{"compound": "TcLiAgCl6", "space_group": "R3, no. 146", "method": "PET-OMat-S (machine-learned potential)", "remark": "doubtful: it includes the strain energy of another functional's geometry", "formation energy per atom [eV atom⁻¹]": -1.09}
{"compound": "SnGe11", "space_group": "P3m1, no. 156", "method": "GGA-PBE", "formation energy per atom [eV atom⁻¹]": 0.04}
{"compound": "In2GaN3", "space_group": "I-4m2", "method": "PET-OMat-S+D3(BJ) (machine-learned potential)", "formation energy per atom [eV atom⁻¹]": -0.19}
{"compound": "Co4WTi", "space_group": "R-3m, no. 166", "method": "MACE-MPA-0 (machine-learned potential)", "formation energy per atom [eV atom⁻¹]": -0.13}